Computed values

At the DFT-PBEsol level, Cr2As (P4/nmm) (-1% biaxial strain in the (001) plane) (remark: doubtful) shows a magnetic moment of 0.0 μ_B/atom.
At the PBE+D3(BJ) level, ReS2Se2Ta (P3m1) shows a magnetic moment of 0.0 μ_B/atom.
At the DFT-PBE level, a 2D slab of Se3TeV2 (+2.4% equibiaxial in-plane strain) shows a magnetic moment of 0.3 μ_B/atom.
According to WC, NiAs-type CrSe (+5.4% [1-100]/[0001] shear strain) (remark: not the ground state) has a magnetic moment of 1.9 μ_B/atom.
At the DFT-PBE level, Co4InTl (P-6m2) (at 6 GPa) shows a magnetic moment of 0.7 μ_B/atom.
At the mBJ level, IMnSbSe2 (C2/m) (AFM, alternating (001) planes) shows a magnetic moment of 0.0 μ_B/atom.
According to TPSS, Fe3O4 (Fd-3m) ((110) biaxial strain, ε = +0.8%) (remark: not the ground state) has a magnetic moment of 0.9 μ_B/atom. Experimentally, unstrained Fe3O4 (magnetite, Fd-3m) has a saturation moment per atom of 0.586 μB (0 K).
At the DFT (LDA) level, O6RuSr2Ti (P4/mmm) shows a magnetic moment of 0.1 μ_B/atom.
At the DFT-PBE level, InSmSr2 (Fm-3m) shows a magnetic moment of 1.7 μ_B/atom.
According to PW91, a 2D slab of S2Se2TaV (lattice fixed to that of TaSnSe2S2) has a magnetic moment of 0.3 μ_B/atom.
According to DFT (r2SCAN), CCrNTi (P4/mmm) (-3% [100] uniaxial strain) (remark: not the ground state) has a magnetic moment of 0.7 μ_B/atom.
According to PBE+U, sidorenkite (CMnNa3O7P) (+2% [001] uniaxial strain) has a magnetic moment of 0.4 μ_B/atom.